First-principles data

N-phase sodium niobium oxide by HSE06 hybrid DFT => calculated energy band gap 4.02 eV; vs measured: NaNbO3 (Pbcm): band gap 3.48 eV
niobium monosulfide (P-6m2, No. 187), (11-20) slab, 8.2 Å film by optB88-vdW => electronic density of states near the Fermi level (within about 0.2 eV) 0.896 states/eV per atom
GaBP2 (P-4m2) by DFT (PBE) => lattice parameter along the a axis 3.503 Å, c-axis lattice parameter 5.183 Å, mass per unit volume 3.719 g/cm3, nearest-neighbor distance averaged over all atoms 2.122 Å, P–neighbour distance averaged over the 4 closest atoms 2.186 Å
wurtzite ZnS (P63mc), (10-10) surface, 13.1 Å film by HSE06@PBE => calculated energy band gap 3.49 eV; vs measured: bulk ZnS (2H, P63mc): band gap 3.91 eV (2 K, gap at Gamma)